We ran RPBE//rev-vdW-DF2 on HCO adsorbed on Mo(110) precovered with 1.1 PhMe per nm² (1.75 nm² cell) (remark: the same calculation in rev-vdW-DF2 missed its lab check on clean surfaces; the clean surface's cell may differ in width) and found that its change in adsorption energy from the clean surface (positive if weaker) is 0.00 eV.
We ran rev-vdW-DF2 on COOH on the Ru(0001) surface at a hexafluoroacetylacetonate precoverage of 1.3 nm⁻² (1.59 nm² cell, hfac: hexafluoroacetylacetonate) (remark: this method missed its lab check on clean surfaces; the clean surface's cell may differ in width) and found that its change in adsorption energy from the clean surface (positive if weaker) is -0.09 eV.